Computed values

* Ga4SeS3 in #187, Al_Ga defect (site 3 of 4), 1-in-32 replacement: HSE06+D3(BJ) (remark: doubtful: it includes the strain energy of another functional's geometry) substitution energy -0.47 eV
* D022 TaAl3 in I4/mmm, In substituting for Al (site 2 of 2), 1 in 27: HSE substitution energy 1.09 eV
* Mo2GaC MAX phase, Ru_Mo defect, 1-in-16 replacement: DFT-LDA (remark: doubtful: it includes the strain energy of another functional's geometry) substitution energy 0.86 eV
* YSc5AlN7 in #8, P_N defect (site 2 of 7), 1-in-14 replacement: GGA-PBEsol (remark: doubtful: it relaxed to a cell whose proportions differ from the given one's by over 8%) substitution energy 2.27 eV
* Hf3Zr2CN4 in I4mm, P substituting for C, 1 in 5: GGA-PBEsol substitution energy 1.54 eV
* MgZnGaAl2 in #107, Hg_Al defect, 1-in-10 replacement: HSE substitution energy 0.32 eV
* Ag2SeO4 in Fddd, Zn substituting for Ag, 1 in 8: DFT-LDA (remark: doubtful: it includes the strain energy of another functional's geometry) substitution energy -1.48 eV
* PbAt2 in #12, Te_At defect, 1-in-24 replacement: DFT-LDA substitution energy 1.44 eV
* pyrite-type SiN2, Pt_Si defect, 1-in-8 replacement: vdW-DF2 substitution energy 3.73 eV
* TiMo3S5Se3 in #156, Te_Se defect (site 3 of 3), 1-in-9 replacement: vdW-DF-C09 (remark: doubtful: it includes the strain energy of another functional's geometry) substitution energy 0.87 eV
* chalcopyrite ZnSnAs2 in #122, Pd_Sn defect, 1-in-8 replacement: r²SCAN (remark: doubtful) substitution energy 1.37 eV
* SrRhGeSi2 in #107, Cu_Si defect, 1-in-10 replacement: GGA-PBEsol substitution energy 1.22 eV
* Ti2VMo5 in #139, Nb_V defect, 1-in-4 replacement: PET-OMat-S (machine-learned potential) substitution energy -0.02 eV
* La3Y5S8 in #166, Se_S defect (next to 2 La and 4 Y), 1-in-16 replacement: GGA-PBEsol substitution energy 0.57 eV
* Sr2Pt3Sn in #166, K_Sr defect, 1-in-8 replacement: GGA-PBEsol substitution energy 1.44 eV
* Ru2CoCu2Al5 in P4mm, Ni substituting for Co, 1 in 4: r²SCAN substitution energy -0.39 eV